| Formula | Space group | Theory | Total magnetic moment per atom [μ_B/atom] |
|---|---|---|---|
| Y2VIr4Ge3 | P-4m2 | r2SCAN | 0.00 |
| Ba6RhPd2Au | R3 | r2SCAN | 0.04 |
| HfTiMnFe | P4mm | r2SCAN | 0.68 |
| MnSn2S4 | Cmmm | r2SCAN | 0.00 |
| Sc2MnGa5 | I4/mmm | r2SCAN | 0.00 |
| In2NpO6 | P42/mnm | r2SCAN+U | 0.00 |
| ZnMn2GeO6 | R3 | r2SCAN+U | 0.80 |
| ScFe6Ge6 | Cmcm | r2SCAN | 0.00 |
| YFeGa | C2/m | r2SCAN | 0.60 |
| Ac2MgNbO6 | P21/c | r2SCAN | 0.10 |
| Cs2RuCl5F | I4mm | r2SCAN+rVV10 | 0.00 |
| MgMn2Br6 | C2/m | r2SCAN+U+rVV10 | 0.00 |
| ZrTi3In3 | P63/m | r2SCAN | 0.05 |
| FeCoNi3 | Cmcm | r2SCAN | 1.39 |
| MnFeCo2 | P4/mmm | r2SCAN | 2.31 |
| PtGaO4 | I41md | r2SCAN | 0.17 |
| Ti4Co3Cu | Pmmm | r2SCAN | 0.21 |
| Rb2MgMnCl6 | R-3m | r2SCAN+U+rVV10 | 0.00 |
| Y9Mg4Ir | P63/mmc | r2SCAN | 0.08 |
| TlZn2PuCl8 | R-3 | r2SCAN+U | 0.42 |
| Li5MnH8 | Cmmm | r2SCAN | 0.00 |
| Fe3RuIr12 | P4/mmm | r2SCAN | 0.00 |
| Fe2PtCl8 | C2/m | r2SCAN+U+rVV10 | 0.00 |
| ferrous pseudobrookite (FeTi2O5) | - | r2SCAN+U | 0.00 |
| V6Mn5Ru | Immm | r2SCAN | 0.08 |
| Ca8Zn3CoSi8O28 | P-4 | r2SCAN+U | 0.06 |
| WFePt6 | C2/m | r2SCAN | 0.53 |
| CoPtIrO6 | P-31c | r2SCAN+U | 0.00 |
| Cs2UW3O12 | P2/m | r2SCAN+U | 0.06 |
| Ti3Pt2Zn2 | Cmmm | r2SCAN | 0.00 |
| C30H40FeN2S6 | P-1 | r2SCAN+rVV10 | 0.00 |
| TiW | Cmmm | r2SCAN | 0.14 |